According to r2SCAN+rVV10, Ba2Cd2Sb3 (C2/m, No. 12) has a per-axis rms displacement of Ba atoms from equilibrium at 0 K of 0.041 Å, a per-axis rms displacement of Cd atoms from equilibrium at 0 K of 0.046 Å and a per-axis rms displacement of Sb atoms from equilibrium at 0 K of 0.041 Å. According to DFT-r2SCAN, Al 2p in G-phase MnAl12 (reference: aluminium, in space group 225) has a core-level binding energy referenced to the Fermi level of 72.38 eV, a core-level shift of -0.32 eV, an initial-state shift of -0.34 eV and a relaxation contribution to the binding energy shift of 0.03 eV. According to DFT-r2SCAN, BaPtO3 (P63mc) has a highest LO frequency of the IR-active modes of 628 cm^-1. At the r2SCAN+SOC level, 3R-Lu2CCl2 (remark: The undoped crystal's own electrons and holes change the coefficient by 10 μV/K or more up to 10¹⁹ per cm³ at 900 K, and the second set's often at heavier doping and lower temperature too. Those values hang on the gap, and on giving electrons and holes the same relaxation time. r2SCAN usually makes a gap too narrow. HSE06 gives these bands a gap of 1.68 eV) shows a ratio of electrical conductivity to relaxation time at 600 K without doping of 0.00035 ×10¹⁸ per Ω m s and a ratio of electrical conductivity to relaxation time at 900 K without doping of 0.027 ×10¹⁸ per Ω m s. At the PBEsol+SOC level, padmaite (BiPdSe) shows a temperature coefficient of resistivity at 300 K of 0.35 % per K, a specific electrical resistance at 77 K of 9.9 μΩ·cm, a ρ_wire (8 nm, 300 K, best of three axes) of 91 μΩ·cm, a current-weighted electron mean free path at 300 K of 5.7 nm, a τ_Drude (300 K) of 11 fs and an electronic thermal conductivity κ_e at 300 K estimated using the Wiedemann-Franz law of 14 W/(m·K). At the DFT-r2SCAN level, TiGeSi (Cmcm, No. 63) shows a per-axis rms displacement of Ti atoms from equilibrium at 0 K of 0.039 Å, a per-axis rms displacement of Ge atoms from equilibrium at 0 K of 0.039 Å and a per-axis rms displacement of Si atoms from equilibrium at 0 K of 0.048 Å. According to r2SCAN+SOC, free carriers (electrons) in Sn2P2Se6 (P21/c, No. 14) has a 900 K Seebeck coefficient when doped to 1e+18 carriers per cubic centimeter of -629 uV/K, a 900 K Seebeck coefficient when doped to 1e+19 carriers per cubic centimeter of -432 uV/K, a 900 K Seebeck coefficient when doped to 1e+20 carriers per cubic centimeter of -236 uV/K and a 900 K Seebeck coefficient when doped to 1e+21 carriers per cubic centimeter of -68 uV/K. According to r2SCAN+SOC, positive charge carriers (holes) in HoCuGe (P63/mmc, No. 194) (remark: The undoped crystal's own electrons and holes change the coefficient by 10 μV/K or more up to 10²¹ per cm³ at 300 K, up to 10²¹ at 600 K and up to 10²¹ at 900 K, and the second set's often at heavier doping and lower temperature too. Those values, of which some even have their sign reversed, hang on the overlap, and on giving electrons and holes the same relaxation time. r2SCAN can close a real gap. In the DFT code and without spin-orbit coupling, HSE06 gives these bands no gap) has a 300 K Seebeck coefficient when doped to 1e+18 carriers per cubic centimeter of -13 uV/K, a 300 K Seebeck coefficient when doped to 1e+19 carriers per cubic centimeter of -13 uV/K, a 300 K Seebeck coefficient when doped to 1e+20 carriers per cubic centimeter of -13 uV/K and a 300 K Seebeck coefficient when doped to 1e+21 carriers per cubic centimeter of -9 uV/K. According to r2SCAN+U, rhombohedral La2CoMnO6 (for T = 300 K) has a lattice thermal conductivity along the a axis within a single 100 nm grain of 2.0 W/(m·K), a lattice thermal conductivity along the b axis within a single 100 nm grain of 2.0 W/(m·K) and a lattice thermal conductivity along the c axis within a single 100 nm grain of 2.4 W/(m·K). According to r2SCAN+U, CoFeO(PO4) (Pnma, No. 62) has a computed smallest direct gap of 2.35 eV. According to r2SCAN+SOC, electrons in PdPS (Pbcn) (remark: The undoped crystal's own electrons and holes change the coefficient by 10 μV/K or more up to 10¹⁸ per cm³ at 900 K, and the second set's often at heavier doping and lower temperature too. Those values hang on the gap, and on giving electrons and holes the same relaxation time. r2SCAN usually makes a gap too narrow. HSE06 gives these bands a gap of 1.80 eV) has a 300 K Seebeck coefficient when doped to 1e+18 carriers per cubic centimeter of -602 uV/K, a 300 K Seebeck coefficient when doped to 1e+19 carriers per cubic centimeter of -405 uV/K, a 300 K Seebeck coefficient when doped to 1e+20 carriers per cubic centimeter of -211 uV/K and a 300 K Seebeck coefficient when doped to 1e+21 carriers per cubic centimeter of -50 uV/K. At the PBEsol+SOC level, Pd5SnSi (P4/mmm, No. 123) shows a superconducting critical temperature T_c at μ* = 0.10 of 0.00 K and a superconducting critical temperature T_c at μ* = 0.16 of 0.00 K. According to DFT-HSE06, positive charge carriers (holes) in RbSmS2 (R-3m, No. 166) has a 600 K Seebeck coefficient when doped to 1e+18 carriers per cubic centimeter of 662 uV/K, a 600 K Seebeck coefficient when doped to 1e+19 carriers per cubic centimeter of 464 uV/K, a 600 K Seebeck coefficient when doped to 1e+20 carriers per cubic centimeter of 271 uV/K and a 600 K Seebeck coefficient when doped to 1e+21 carriers per cubic centimeter of 115 uV/K. According to DFT-r2SCAN, InF3 (R-3c, No. 167) (for T = 300 K) has a heat-carrier mean free path (median) of 15 nm, a median v_g (heat carriers) of 2.7 km s⁻¹ and a τ_median of heat-conducting phonons of 5.3 ps. At the DFT-r2SCAN level, Ti2Sn (P63/mmc) (remark: without LO-TO splitting) shows a highest optical phonon frequency at Γ of 284 cm^-1. According to DFT-r2SCAN, La3RhO6 (R-3, No. 148) has an α_e of 7.13 and an averaged LO-phonon energy E_LO of 56 meV. At the r2SCAN and r2SCAN+rVV10 level, Cd2ZnTe3 (Cc, No. 9) shows a clamped-ion dielectric permittivity ε(∞) of 7.65, an ε_ion of 2.88, an optical refractive index of 2.77, a birefringence δ of 0.013, a below-bandgap Fresnel reflectance of 0.220 and an α_e of 31.8 Å³ per formula unit. According to HSE06+SOC, positive charge carriers (holes) in ZnGa2GeN4 (I-42m, No. 121) has a 600 K Seebeck coefficient when doped to 1e+18 carriers per cubic centimeter of 714 uV/K, a 600 K Seebeck coefficient when doped to 1e+19 carriers per cubic centimeter of 516 uV/K, a 600 K Seebeck coefficient when doped to 1e+20 carriers per cubic centimeter of 323 uV/K and a 600 K Seebeck coefficient when doped to 1e+21 carriers per cubic centimeter of 151 uV/K. At the DFT-r2SCAN level, LaAlMoO6 (P312, No. 149) shows a clamped-ion dielectric permittivity ε(∞) of 4.51, an ε_ion of 38.7, an optical refractive index of 2.12, a birefringence δ of 0.058, a below-bandgap Fresnel reflectance of 0.129 and an α_e of 14.7 Å³ per formula unit. At the DFT-r2SCAN level, Mg6ZrS8 (Fm-3m, No. 225) (for T = 600 K) shows a 50% quantile of the κ_L-weighted phonon frequency distribution for a 100 nm grain size of 78 cm^-1 and a 90% quantile of the κ_L-weighted phonon frequency distribution for a 100 nm grain size of 259 cm^-1. At the r2SCAN+U level, inverse weberite MnGaF5·2H2O shows a vibrational free energy at 50 K of 134 meV per atom, a vibrational free energy at 100 K of 132 meV per atom, a vibrational free energy at 200 K of 123 meV per atom, a vibrational free energy at 298 K of 107 meV per atom, a vibrational free energy at 600 K of 25 meV per atom and a vibrational free energy at 1000 K of -132 meV per atom. At the DFT-r2SCAN level, AgScHfS4 (Imma, No. 74) (for T = 300 K) shows a third-order anharmonic force in classically sampled thermal configurations as a percent of the harmonic force of 20, a percent 4-phonon contribution to τ⁻¹ of heat-carrying phonons of 9 and a percent of lattice heat conduction due to interband phonon tunneling of 7. According to DFT-r2SCAN, Ga2GeO4F2 (Pnma, No. 62) (for T = 600 K) has a 50% quantile of the κ_L-weighted phonon frequency distribution for a 100 nm grain size of 78 cm^-1 and a 90% quantile of the κ_L-weighted phonon frequency distribution for a 100 nm grain size of 230 cm^-1. According to r2SCAN+U, CrUO4 (Pbcn) has an rms displacement of O along the a axis at 298 K of 0.082 Å, an RMS atomic displacement (O, b axis, 298 K) of 0.079 Å and a √⟨u_c²⟩ of O at 298 K of 0.079 Å. According to DFT-r2SCAN, Ca2GaSbO6 (P21/c, No. 14) has a highest LO frequency of the IR-active modes of 744 cm^-1. According to r2SCAN+U, Sr6BiFe(BO3)6 (R-3, No. 148) has a √⟨u_c²⟩ of Sr at 298 K of 0.086 Å, a r.m.s. amplitude of thermal vibration of Sr transverse to the c-axis at T = 298 K of 0.090 Å, a √⟨u_c²⟩ of Bi at 298 K of 0.073 Å, a r.m.s. amplitude of thermal vibration of Bi transverse to the c-axis at T = 298 K of 0.081 Å, a √⟨u_c²⟩ of Fe at 298 K of 0.068 Å and a r.m.s. amplitude of thermal vibration of Fe transverse to the c-axis at T = 298 K of 0.074 Å. At the HSE06+SOC level, holes in Na2Te2O7 (Imma) shows a 600 K Seebeck coefficient when doped to 1e+18 carriers per cubic centimeter of 792 uV/K, a 600 K Seebeck coefficient when doped to 1e+19 carriers per cubic centimeter of 593 uV/K, a 600 K Seebeck coefficient when doped to 1e+20 carriers per cubic centimeter of 394 uV/K and a 600 K Seebeck coefficient when doped to 1e+21 carriers per cubic centimeter of 194 uV/K. At the r2SCAN+rVV10 level, VO(PO4) (P4/n, No. 85) shows a per-axis rms displacement of V atoms from equilibrium at 0 K of 0.038 Å, a per-axis rms displacement of P atoms from equilibrium at 0 K of 0.039 Å and a per-axis rms displacement of O atoms from equilibrium at 0 K of 0.058 Å. According to DFT-r2SCAN, cubic AlF3 (remark: has imaginary modes) has a phonon ω_min (imaginary modes negative) of -62 cm^-1, a phonon cutoff frequency of 814 cm^-1 and a highest zone-center longitudinal optical phonon frequency of 814 cm^-1. At the DFT-HSE06 level, RbNdP4O12 (C2/c, No. 15) shows a clamped-ion dielectric permittivity ε(∞) of 2.52, an optical refractive index of 1.59, a birefringence δ of 0.004, a below-bandgap Fresnel reflectance of 0.051 and an α_e of 20.2 Å³ per formula unit. According to DFT-HSE06, Y2Zr8O19 (P-4m2, No. 115) has a clamped-ion dielectric permittivity ε(∞) of 4.59, an optical refractive index of 2.14, a birefringence δ of 0.068, a below-bandgap Fresnel reflectance of 0.132 and an α_e of 44.4 Å³ per formula unit. Experiment gives Zr0.8Y0.2O1.9 (alloy, Fm-3m) a refractive index of 1.93 (film, visible range, approximate, packing density about 0.90, transmittance and reflectance fit). At the r2SCAN+rVV10 and HSE06 level, Mn(SCN)2 (C2/m, No. 12) shows a clamped-ion dielectric permittivity ε(∞) of 3.71, an ε_ion of 3.99, an optical refractive index of 1.93, a birefringence δ of 0.571, a below-bandgap Fresnel reflectance of 0.100 and an α_e of 13.8 Å³ per formula unit.